orthorhombic TiVO₄ [Pmc2₁], neutral oxygen vacancy (Vac_O) (next to 2 Ti and 1 V), calculated in a cell of 24 atoms by r²SCAN+D3(BJ) => M_tot per cell 4 Bohr magnetons, maximum local spin moment 1.216 Bohr magnetons
SnGeSSe [P21/m], sheet, 2 layers by r²SCAN+rVV10 => IP 4.95 eV